Simulation summary

According to HISS, a vacancy on the O sublattice neighboring W at the Hf position in monoclinic hafnium oxide (O site with 3 Hf at avg. 2.08 Å, spin moment 2 μB for charge +2 and 1 μB for charge +1, metastable state at charges +2 and +1) (remark: the host also self-traps holes; such barriers missed their lab check, and real ones can be far lower) has a classical capture barrier from the configuration-coordinate curves (hole capture at charge +1) of 2.31 eV and a Marcus capture barrier (hole capture at charge +1) of 2.08 eV. According to hybrid DFT (HSE06), O on C's site in 3C-SiC (space group F-43m) (net spin 0 μB at charge +2 and 1 μB at charge +1) (remark: such barriers missed their lab check, and real ones can be far lower) has a classical capture barrier from the configuration-coordinate curves (electron capture at charge +2) of 0.10 eV and a Marcus capture barrier (electron capture at charge +2) of 0.10 eV. According to DFT (r2SCAN), Hg on Ge's site in rutile GeO2 (space group P42/mnm) (net spin 1 μB at charge -1 and 0 μB at charge -2) (remark: from an extrapolated curve; such barriers missed their lab check, and real ones can be far lower) has a classical capture barrier from the configuration-coordinate curves (hole capture at charge -2) of 0.32 eV. According to HISS, Ga at the Ti position in rutile (titanium dioxide) (overall spin moment 1 μB when the defect charge is 0, 0 μB when it is -1) (remark: depends on the cell's size; such barriers missed their lab check, and real ones can be far lower) has a classical capture barrier from the configuration-coordinate curves (electron capture at charge 0) of 0.66 eV. According to HISS, a native Ga interstitial in GaP (gallium phosphide) (overall spin moment 0 μB when the defect charge is +3, 1 μB when it is +2) (remark: such barriers missed their lab check, and real ones can be far lower) has a classical capture barrier from the configuration-coordinate curves (hole capture at charge +2) of 0.15 eV and a Marcus capture barrier (hole capture at charge +2) of 0.15 eV. According to hybrid DFT (HSE06), a vacancy on the Ga sublattice neighboring Hf at the Ga position in monoclinic gallium oxide (first Ga site 4-coordinate by O, mean 1.84 Å, second Ga site 4-coordinate by O, mean 1.84 Å, spin-only moments 1 μB (charge -1) and 0 μB (charge -2), charge -2 in a higher-lying local minimum) (remark: it has rearranged away from the named sites; one charge is never the lowest (negative U); the carrier changes its orbital on the way; such barriers missed their lab check, and real ones can be far lower) has a classical capture barrier from the configuration-coordinate curves (electron capture at charge -1) of 0.09 eV and a Marcus capture barrier (electron capture at charge -1) of 0.12 eV. At the HISS level, Pb at the Cd position in CdTe (cadmium telluride) (overall spin moment 1 μB when the defect charge is +1, 0 μB when it is 0) (remark: from an extrapolated curve; such barriers missed their lab check, and real ones can be far lower) shows a classical capture barrier from the configuration-coordinate curves (electron capture at charge +1) of 0.85 eV. At the DFT (r2SCAN) level, Re on In's site in zinc-blende InP (space group F-43m) (net spin 1 μB at charge +1 and 0 μB at charge 0) (remark: such barriers missed their lab check, and real ones can be far lower) shows a classical capture barrier from the configuration-coordinate curves (electron capture at charge +1) of 0.82 eV, a Marcus capture barrier (electron capture at charge +1) of 0.92 eV and a Marcus capture barrier (hole capture at charge 0) of 0.24 eV. At the DFT (r2SCAN) level, a vacancy on the W sublattice in 2H-tungsten diselenide (total magnetic moment 2 μB for q = 0 and 3 μB for q = -1, metastable configuration at q = 0) (remark: the spin is unsure; the carrier changes its orbital on the way; from an extrapolated curve; such barriers missed their lab check, and real ones can be far lower) shows a classical capture barrier from the configuration-coordinate curves (hole capture at charge -1) of 0.24 eV. According to DD-r2SCAN, vanadium at the Al position in AlAs (aluminum arsenide) (overall spin moment 2 μB when the defect charge is 0, 3 μB when it is -1) (remark: from an extrapolated curve; such barriers missed their lab check, and real ones can be far lower) has a classical capture barrier from the configuration-coordinate curves (electron capture at charge 0) of 0.21 eV. According to DFT (r2SCAN), Pd at the Zr position in monoclinic zirconia (overall spin moment 0 μB when the defect charge is -2, 1 μB when it is -3) (remark: such barriers missed their lab check, and real ones can be far lower) has a classical capture barrier from the configuration-coordinate curves (electron capture at charge -2) of 0.04 eV and a Marcus capture barrier (electron capture at charge -2) of 0.04 eV. According to HISS, Sc on Al's site next to a vacancy of Al in wurtzite AlN (space group P63mc) (net spin 2 μB at charge +1 and 3 μB at charge 0, in a metastable form at charge 0) (remark: the spin is unsure; may be a broken-symmetry spin state; the pair isn't bound at some charges; the carrier changes its orbital on the way; such barriers missed their lab check, and real ones can be far lower) has a classical capture barrier from the configuration-coordinate curves (hole capture at charge 0) of 0.21 eV and a Marcus capture barrier (hole capture at charge 0) of 0.29 eV. According to HISS, Al on Ge's site next to Ga on Ge's site in diamond-cubic Ge (space group Fd-3m) (net spin 1 μB at charge -1 and 0 μB at charge -2) (remark: the pair isn't bound at some charges; such barriers missed their lab check, and real ones can be far lower) has a classical capture barrier from the configuration-coordinate curves (electron capture at charge -1) of 0.18 eV. At the DFT (r2SCAN) level, Os at the Zn position in ZnO (zinc oxide) (total magnetic moment 2 μB for q = +2 and 3 μB for q = +1, metastable configuration at q = +2) (remark: a lower electronic state was found; the spin is unsure; such barriers missed their lab check, and real ones can be far lower) shows a classical capture barrier from the configuration-coordinate curves (hole capture at charge +1) of 0.02 eV. At the DD-r2SCAN level, a vacancy on the O sublattice neighboring Al at the Si position in α-quartz silica (overall spin moment 1 μB when the defect charge is 0, 0 μB when it is -1) (remark: one charge is never the lowest (negative U); such barriers missed their lab check, and real ones can be far lower) shows a classical capture barrier from the configuration-coordinate curves (electron capture at charge 0) of 0.96 eV, a Marcus capture barrier (electron capture at charge 0) of 1.04 eV and a Marcus capture barrier (hole capture at charge -1) of 1.28 eV. According to hybrid DFT (HSE06), Sb at the Zn position in ZnTe (zinc telluride) (overall spin moment 1 μB when the defect charge is 0, 0 μB when it is -1) (remark: one vibration describes it poorly; such barriers missed their lab check, and real ones can be far lower) has a classical capture barrier from the configuration-coordinate curves (electron capture at charge 0) of 0.15 eV, a Marcus capture barrier (electron capture at charge 0) of 0.00 eV and a Marcus capture barrier (hole capture at charge -1) of 0.47 eV.